First-principles data

With optB88-vdW on rev-vdW-DF2 geometries, we obtain for an ordered monolayer of the amine C10H6F17N (R-NH2 → RNH2*, R = 1H,1H,2H,2H-perfluorodecyl) on bare rutile SnO2(110) (remark: not checked against measurements; sensitive to the slab's thickness; a small difference, which magnifies errors) an energy change per molecule added on taking the packing density from 1.86 to 2.33 per nm² (negative if energy is released) of -3.6 eV and an energy change per molecule added on taking the packing density from 2.33 to 3.11 per nm² (negative if energy is released) of -2.4 eV.
Calculations on an ordered monolayer of the alcohol C12H26O (R-OH → RO* + ½ H2, R = dodecyl) on clean NiAl(110) surface with r2SCAN+rVV10 on rev-vdW-DF2 geometries (remark: not checked against measurements; a small difference, which magnifies errors) yield an energy change per molecule added on taking the packing density from 3.46 to 4.33 per nm² (negative if energy is released) of -2.3 eV.